Sc_Hf near the a-HfO$_2$/a-SiO$_2$ interface, interface 2, depth 0.0 Å into a-HfO$_2$, 7 oxygen neighbors by HSE06 (remark: one site in one model; involves a charge at which the stack's own anions bond to each other; this method missed its lab check) → U_eff = E(q+1) + E(q−1) − 2E(q) at q = 0 -0.28 eV
pristine ZrN(100), ordered monolayer of the carboxylic acid C13H26O2 (R-COOH → RCOO* + ½ H2, R = dodecyl), Γ = 3.82 molecules nm⁻², 2/cell by BEEF-vdW on rev-vdW-DF2 geometries (remark: this kind of calculation missed its lab check; such changes were mostly too negative) → work function shift ΔΦ on coating 0.24 eV